gas-phase reaction GaCl2(NEt2) → GaHCl2 + EtN=CHMe | transition-state theory on ωB97M-V//PBE0-D3(BJ) (remark: not checked against measurements) | common logarithm of the unimolecular rate coefficient in the high-pressure limit (s⁻¹), 200 °C: -4.9 | common logarithm of the unimolecular rate coefficient in the high-pressure limit (s⁻¹), 300 °C: -1.7 | common logarithm of the unimolecular rate coefficient in the high-pressure limit (s⁻¹), 400 °C: 0.5
m-HfO2, complex formed by an oxygen vacancy and a substitutional zirconium impurity at the hafnium site, on the O site with 4 Hf neighbours at a mean 2.20 Å, net spin 1 μB at charge +1 and 0 μB at charge 0, in a metastable form at charge +1 | DD-r2SCAN (remark: such barriers missed their lab check, and real ones can be far lower) | ΔE_b for electron capture, q = +1 (classical, from potential energy curves along the configuration coordinate): 0.56 eV | Marcus barrier for conduction-band electron capture by the +1 charge state: 0.52 eV
CH3CH2CHCH2 adsorbed on Ir(211) | r2SCAN+rVV10//rev-vdW-DF2 (remark: the same calculation in rev-vdW-DF2 missed its lab check on binding energies) | adsorption Gibbs free energy ΔG_ads(T, p) at T = 200 °C and p = 10 Pa, harmonic approximation: -1.14 eV | adsorption Gibbs free energy ΔG_ads(T, p) at T = 300 °C and p = 10 Pa, harmonic approximation: -0.87 eV | adsorption Gibbs free energy ΔG_ads(T, p) at T = 400 °C and p = 10 Pa, harmonic approximation: -0.60 eV
bare anatase TiO2(101), ordered monolayer of the carboxylic acid C11H5F17O2 (R-COOH → RCOO* + H*, R = 1H,1H,2H,2H-perfluorodecyl, H* on a surface anion), 2.58 molecules per nm², 1 per cell | r2SCAN+rVV10 on rev-vdW-DF2 geometries (remark: not checked against measurements) | ΔE_rxn per molecule (vs uncoated surface + gas, negative if favourable): -2.33 eV
SiMe3Cl adsorbed on a free monolayer of MoS2, with one top S in 16 missing, coverage 0.72 per nm², intact | RPBE-D3//r2SCAN+rVV10 (remark: not checked against measurements) | adsorption energy (negative if bound): -0.49 eV
gas-phase reaction Rh(MeCp)(chd) → Rh(chd) + MeCp, chd: 1,3-cyclohexadiene | a collision-limit estimate on CCSD(T)//PBE0-D3(BJ) with Lindemann falloff (remark: not checked against measurements; a structure keeps a stray imaginary mode) | upper bound on the rate constant as log10(k/s⁻¹), 300 °C, 100 Pa N2: -21.6
amorphous Ga-Zn oxide (Ga:Zn = 1:1), Ga atom (neighbours O at 1.81, 1.81, 1.86 and 1.92 Å; nearest metal Zn at 2.95 Å; 4.54 Å from the defect) at an O vacancy (charge +1; the missing O was bonded to 2 Ga and 1 Zn; nearest metals Ga at 1.7 Å, Ga at 1.9 Å, Zn at 2.6 Å, Zn at 2.8 Å and Ga at 3.3 Å) | LAK on r2SCAN geometries (remark: a learned potential made the glass; it may ionize in a larger cell; this form is never the stable one in HSE06) | l = 0 component of the spin population in the atom's PAW augmentation sphere: 0.004 electrons | p contribution to the atom's net spin in its projector augmented-wave (PAW) sphere: 0.005 electrons | d component of the site-projected spin magnetisation (PAW sphere): 0.001 electrons
Au_Ta in a-Ta50Si20N30, mean over sites | r2SCAN (remark: a learned potential made the glass) | electrons lost by Au according to Bader charge analysis: -0.80 e | atomic volume of Au from Bader analysis: 20.6 Å^3 | magnetic moment per Au atom: 0.0 Bohr magnetons | distance from Au to its nearest neighbor: 2.43 Å
decomposition of adsorbed SiCl3N(C(CH3)(NCH3))(CH3) to adsorbed Me-amd and SiCl3 on Si-terminated MnP-type RhSi(011) (lattice parameters b < a < c), Me-amd: N,N'-dimethylacetamidinate | harmonic transition-state theory on rev-vdW-DF2 (remark: this method missed its lab check on barriers; a lower path, on which other bonds change too, may exist; only an estimate, as no saddle converged) | log10 k_b (s⁻¹ per site, unit coverages) at 300 °C: -8.8 | log₁₀ of the surface reaction probability per collision from the gas phase at 300 °C: -6.7
the third transition state in the aqueous cleavage of the B-O bond of B(OH)2-OSi(OH)3 (a cluster model of borosilicate glass) by water, 3 further explicit waters, in pure water, associative path; at this point: B-O breaks and H transfer | B3LYP-D4/C-PCM | internuclear distance of the scissile B–O bond to the leaving group: 1.575 Å | magnitude of the imaginary frequency ν‡: 570 cm^-1
gaseous ZnEt(NMe2), name: (dimethylamido)(ethyl)zinc | B2GP-PLYP-D3(BJ)//ωB97X-D3(BJ) (remark: not checked against measurements; the ion is at best metastable) | adiabatic EA: -0.31 eV | anion vertical detachment energy: 0.58 eV
TiTaN2 in I41/amd, Li on Ti's site, an ordered alloy | RPBE on r2SCAN geometries (remark: not checked against measurements) | defect formation energy of dissolved Li, chemical potentials fixed by bulk Li and bulk Ti: 0.08 eV
gaseous W(CO)(PH3)⁺, sextet, cation of: carbonyl(phosphine)tungsten | B2GP-PLYP-D3(BJ)//ωB97X-D3(BJ) | E_el(quartet) − E_el(sextet): 0.07 eV
one extra Cu atom in amorphous SiC:H containing 42% H, charge 0, mean over cells | HSE06 on r2SCAN geometries (remark: not checked against measurements; the glass is a bond-switching model) | energy barrier to migrate 10 Å from the most stable site: 1.60 eV
amorphous Al2O3 bearing 7.2 OH groups per square nanometer, surface O atom (bonded to H and 2 Al; donating an H bond to O; 2.5 Å below the adsorbate-free surface's top heavy atom) beside reacted AlMe3 (split into C2H6Al (on O) and CH3 (on Al)), coverage 0.90 per nm² | r2SCAN+rVV10 (remark: one small patch, and a learned potential made the glass; the surface is metastable, as it has a lower form; other products may be lower) | interatomic distance between bonded O and H atoms: 1.00 Å | interatomic distance between bonded O and Al atoms: 1.80 Å | H-to-acceptor separation in the H bond donated to oxygen: 1.77 Å
LaNi4B in P6/mmm, r2SCAN structure | r2SCAN | average carrier speed at the Fermi level: 3.88 ×10⁵ m/s
gas-phase reaction SiHBr3 → SiBr3 + H | a collision-limit estimate on ωB97M-V//PBE0-D3(BJ) (remark: not checked against measurements) | log10 k_∞ (s⁻¹), upper bound, 200 °C: -24.1 | log10 k_∞ (s⁻¹), upper bound, 300 °C: -16.9 | log10 k_∞ (s⁻¹), upper bound, 400 °C: -11.9
gas-phase dissociative electron attachment e⁻ + WO2(OH)(OtBu) → WO(OH)(OtBu)⁻ + O | r2SCAN-D4//ωB97X-D3(BJ) (remark: not checked against measurements) | thermochemical reaction threshold ΔE(0 K): 6.71 eV
gas-phase dissociative electron attachment e⁻ + Hf(NH2)3(NMe2) → Hf(NH2)2(NMe2)⁻ + NH2 | B2GP-PLYP-D3(BJ)//ωB97X-D3(BJ) (remark: not checked against measurements) | thermochemical reaction threshold ΔE(0 K): 4.28 eV
amorphous SiO2 surface bearing 4.1 OH groups per nm², reaction O-H* + RuCpEt(CO)2 → O-RuEt(CO)2* + CpH (RuCpEt(CO)2 = dicarbonyl(cyclopentadienyl)(ethyl)ruthenium) at a full inhibitor layer of (dimethylamino)trimethylsilane (bound by SiMe3(NMe2) + H* → SiC3H9* + C2H7N; 2.8 per nm²), 1.45 nm² cell, gas at 10 Pa | transition-state theory on HSE06-D3(BJ)//r2SCAN+rVV10 (remark: not checked against measurements; a higher saddle may lie on the way; an unconfirmed saddle; one patch of a glass that a learned potential made; the separated products may be too high; the slab has a lower form; with estimated vibrations) | base-10 logarithm of the per-site net rate in s⁻¹ at 150 °C, assuming no competing reactions: -35.0 | base-10 logarithm of the per-site net rate in s⁻¹ at 250 °C, assuming no competing reactions: -28.7 | base-10 logarithm of the per-site net rate in s⁻¹ at 350 °C, assuming no competing reactions: -24.4
formation of Ru(CH2CHCHCH2)(SiH2Cl)Cl(CO)2 from Ru(CH2CHCHCH2)(CO)2 and SiH2Cl2 by gas-phase oxidative addition | ωB97M-V//ωB97X-D3(BJ) (remark: this method missed its lab check on transition metals' reaction enthalpies) | ΔH of reaction at 298 K: -60.1 kJ mol⁻¹ | molar Gibbs energy change on reaction at 100 °C and a pressure of 1 bar: 9.3 kJ mol⁻¹ | molar Gibbs energy change on reaction at 200 °C and a pressure of 1 bar: 28.2 kJ mol⁻¹ | molar Gibbs energy change on reaction at 300 °C and a pressure of 1 bar: 46.9 kJ mol⁻¹ | molar Gibbs energy change on reaction at 400 °C and a pressure of 1 bar: 65.6 kJ mol⁻¹
a-Ga-Zn-O (cation ratio Ga:Zn = 5:1), O atom (neighbours Ga at 1.83 Å (which has 4 O), Zn at 1.91 Å (4 O), Ga at 1.91 Å (4 O); 2.11 Å from the defect) at an O vacancy (charge +1; the missing O was bonded to 2 Ga and 1 Zn; nearest metals Ga at 1.6 Å, Ga at 1.7 Å, Zn at 2.2 Å, Ga at 2.9 Å and Ga at 3.2 Å) | LAK on r2SCAN geometries (remark: not checked against measurements; a learned potential made the glass; this form is never the stable one in HSE06) | ¹⁷O Fermi contact term: -92.0 MHz | smallest-magnitude principal value of the ¹⁷O hyperfine tensor: -84.0 MHz | principal ¹⁷O HFCC (middle in magnitude): -84.0 MHz | ¹⁷O hyperfine coupling A_zz (largest-magnitude principal value): -108 MHz
the aqueous cleavage of the Sc-N bond of Sc(OH)2(H2O)-NHSc(OH)2(H2O) (a cluster model of ScN) by HF, 3 further explicit waters, etchant at 1 mol/L, a path on which the metal first binds the new group | LC-ωPBE-D3(BJ)/SMD//B3LYP-D4 (remark: this method missed its lab check; the change with temperature is unreliable; the metal has fewer neighbors than in many solids, so may react far more easily than its film; the metal may hold too few waters; ωB97M-V's barriers on metals are below measured ones; forms with a further bridge, which can be much lower, were left out) | decadic logarithm of the Eyring–Polanyi rate per bond in s⁻¹ at 80 °C with etchant at 1 mol dm⁻³: 3.6
freestanding (210)-oriented antipolar Pbca Hf0.5Zr0.5O2 thin film with a thickness of 3 cation layers, indexed on a 10.0 × 5.2 × 5.1 Å cell, Hf and Zr in alternate planes, bare | r2SCAN+rVV10 (remark: this method missed its lab check; it may have no barrier to the lower form; only metastable) | interlayer relaxation between cation layers 1 and 2 relative to the bulk (numbered from the surface, averaged over both faces): -6.6 %